Simulation summary

Si0.5Ge0.5(100)-(2×1), each dimer atom carrying one H, after 3.3 HF per nm² have adsorbed, removal of one surface atom as GeH2(g), lateral cell area of 1.23 nm² | RPBE//r2SCAN+rVV10 (remark: not checked against measurements; a rebuilt layer, which a real surface needn't reach; an upper bound; one random arrangement of the alloy) | removal energy (at the easiest site found, with any ligands taken from the surface): 1.91 eV
partially F-substituted Si(100)-(2×1):Cl (one Cl per dimer atom, 3.4 Cl nm⁻² exchanged for F), removal of one surface atom as SiF2(g), lateral cell area of 1.18 nm² | RPBE//r2SCAN+rVV10 (remark: not checked against measurements; an upper bound) | removal energy (at the easiest site found, with any ligands taken from the surface): 4.24 eV
copper (100) surface, bare before adsorption, with 3.9 × 10¹⁴ N atoms/cm² adsorbed, removal of one surface atom as Cu(g), lateral cell area of 1.01 nm² | RPBE//r2SCAN+rVV10 (remark: not checked against measurements; an upper bound) | removal energy (at the easiest site found, with any ligands taken from the surface): 3.44 eV